First-principles data

Within r2SCAN meta-GGA, the (10-10) surface of Hf2TlC MAX phase (thickness t = 5.7 Å) is found to have a surface energy γ of 2.16 J m⁻².

The (110) surface of C1 Ge1 Ti3 [Cmcm, orthorhombic] (thickness t = 9.1 Å) was studied in HSE06 hybrid DFT (remark: doubtful: it includes the strain energy of another functional's geometry), where its surface energy γ equals 2.67 J m⁻².

When Fe (phase not stated) is measured, the mean surface energy is 2.08 J/m² (at melting point). The (111) surface of Fe [Fm-3m, cubic] (thickness t = 9.8 Å) was studied in rMS-RPBEl (remark: doubtful), where its surface energy γ equals 2.35 J m⁻².

Within GGA-PBEsol, the (11-20) surface of F6 K1 U1 [R-3, rhombohedral] (thickness t = 7.7 Å) is found to have a surface energy γ of 0.05 J m⁻².

The (11-20) surface of ordered InP0.25Sb0.75 [R3m, rhombohedral] (thickness t = 4.5 Å) was studied in r2SCAN+D3(BJ) (remark: doubtful: it includes the strain energy of another functional's geometry), where its surface energy γ equals 0.47 J m⁻².

The (100) surface of Fe8 Pt1 [I4/mmm, tetragonal] (thickness t = 12.8 Å) was studied in vdW-DF2 (remark: doubtful: it includes the strain energy of another functional's geometry), where its surface energy γ equals 1.80 J m⁻².

The (001) surface of O6 Si2 V1 [C2/c, monoclinic] (thickness t = 10.0 Å) was studied in HSE06 hybrid DFT (remark: doubtful: it includes the strain energy of another functional's geometry), where its surface energy γ equals 1.56 J m⁻².

The (100) surface of Nb6WRh [I4/mmm] (6.8 Å film) was studied in PET-OMAD-S (machine-learned potential), where its surface energy γ equals 2.33 J m⁻².

The (0001) surface of Ta4Nb3 [R-3m] (19.8 Å film) was studied in GGA-PBEsol, where its surface energy γ equals 2.91 J m⁻².

Within HISS, the (111) surface of In2 N1 Sc6 [Fm-3m, cubic] (thickness t = 15.4 Å) (remark: doubtful: it includes the strain energy of another functional's geometry) is found to have a surface energy γ of 1.18 J m⁻².

Within PET-OMat-S (machine-learned potential), the (11-20) surface of YNiCuZn [R3m] (4.1 Å film) is found to have a surface energy γ of 1.27 J m⁻².

The (110) surface of Ga1 Mg1 Ru1 [I4mm, tetragonal] (thickness t = 6.7 Å) was studied in MS1 (remark: doubtful: it includes the strain energy of another functional's geometry), where its surface energy γ equals 1.60 J m⁻².

Within TM, the (100) surface of As2 Ba1 Li2 [I4/mmm, tetragonal] (thickness t = 9.0 Å) (remark: doubtful: it includes the strain energy of another functional's geometry) is found to have a surface energy γ of 0.91 J m⁻².

Within optPBE-vdW, the (11-20) surface of As1 Sc1 Te1 Y1 [R3m, rhombohedral] (thickness t = 6.0 Å) (remark: doubtful: it includes the strain energy of another functional's geometry) is found to have a surface energy γ of 1.12 J m⁻².

The (100) surface of Ga2 Sc1 Zn2 [I4/mmm, tetragonal] (thickness t = 7.8 Å) was studied in HISS (remark: doubtful: it includes the strain energy of another functional's geometry), where its surface energy γ equals 1.40 J m⁻².

Within DFT-LDA, the (10-10) surface of Rh3Sn [P63/mmc] (9.6 Å film) (remark: doubtful: it includes the strain energy of another functional's geometry) is found to have a surface energy γ of 1.72 J m⁻².

Within GGA-PBEsol, the (010) surface of La3Rh4Ga2 [C2/m] (8.4 Å film) is found to have a surface energy γ of 1.30 J m⁻².

The (111) surface of Ga1 Rh3 [Pm-3m, cubic] (thickness t = 6.6 Å) was studied in HSE12s (remark: doubtful: it includes the strain energy of another functional's geometry), where its surface energy γ equals 1.60 J m⁻².

Within r2SCAN meta-GGA, the (101) surface of Ge1 Te4 Zn2 [I-42m, tetragonal] (thickness t = 5.3 Å) is found to have a surface energy γ of 0.24 J m⁻².

The (110) surface of Ga2 Mo1 Ti3 [P4/mmm, tetragonal] (thickness t = 11.3 Å) was studied in HSEsol (remark: doubtful: it includes the strain energy of another functional's geometry), where its surface energy γ equals 2.25 J m⁻².

The (10-11) surface of μ-phase Ta6Ni7 (thickness t = 12.3 Å) was studied in GGA-PBEsol, where its surface energy γ equals 3.04 J m⁻².

Within PET-MAD-S 1.6 (machine-learned potential), the (001) surface of Cd1 Na2 Se4 Si1 [I-42m, tetragonal] (thickness t = 9.9 Å) is found to have a surface energy γ of 0.77 J m⁻².

The (001) surface of Ca2 N3 Nb1 [C2/c, monoclinic] (thickness t = 5.3 Å) was studied in PET-MAD-S 1.6 (machine-learned potential), where its surface energy γ equals 1.42 J m⁻².

Within HISS, the (001) surface of Ga2 Mg5 Rh4 [P-1, triclinic] (thickness t = 7.5 Å) (remark: doubtful: it includes the strain energy of another functional's geometry) is found to have a surface energy γ of 1.66 J m⁻².